DFT results

Calculations on a self-trapped hole (STH) in NbTaLi2O6 (R3) with r2SCAN yield a polaron binding energy of 0.75 eV, a trap level above the valence band edge of 2.12 eV, an energy cost of the lattice distortion of 1.37 eV and a hopping activation energy Ea of 0.23 eV.
With r2SCAN, we obtain for a self-trapped hole (STH) in TlCdN3O6 (R3) a polaron binding energy of 0.70 eV, a trap level above the valence band edge of 1.93 eV, an energy cost of the lattice distortion of 1.23 eV and a hopping activation energy Ea of 0.22 eV.